Computed values

According to r2SCAN shifted to the HSE06 gap, monoclinic SrGeO3 (#15) has a threshold energy for direct absorption of 1 per micrometer of 5.26 eV, a calculated excess of the optical onset over the energy gap of 0.39 eV, a threshold energy for direct absorption of 10 per micrometer of 6.19 eV, a coefficient of direct absorption for 589 nm light of 0.00 per μm and a η_max of an ideal 0.5 μm thick solar cell (direct transitions only) of 0.0 %. At the DFT (r2SCAN) level, monoclinic RbSc5S8 (#12) shows a r²SCAN bandgap excluding SOC of 1.89 eV. At the DFT (r2SCAN) level, cubic WFe5 (#216) shows a plasma energy of 3.36 eV, a square root of the mean-square Fermi velocity of 2.39 ×10⁵ m/s, an interconnect figure of merit ρλ of 11.8 ×10⁻¹⁶ Ω m² and a spin polarization of the current of 14 %. At the DFT (r2SCAN) level, tetragonal NbRhIrZn (#119) shows an average interband ε₂ between 800 and 2500 nm of 16. At the DFT (r2SCAN) level, cubic CaNiSi (#198) shows an E_form of -0.58 eV per atom. According to hybrid DFT (HSE06), monoclinic CsH2Br3 (#15) has a calculated minimum direct band gap of 5.71 eV and a calculated band gap including spin-orbit coupling of 5.65 eV. At the r2SCAN+U+rVV10 level, monoclinic Mn4SiO4(TeO3)Cl2 (#11) shows an elastic stiffness C11 of 154 GPa, an elastic stiffness C12 of 70.5 GPa, an elastic stiffness C13 of 48.3 GPa, an elastic stiffness C22 of 115 GPa, an elastic stiffness C23 of 49.2 GPa and an elastic stiffness C33 of 66.8 GPa. At the DFT (r2SCAN) level, trigonal HfTi2Zn3 (#164) shows an E_form of -0.22 eV per atom.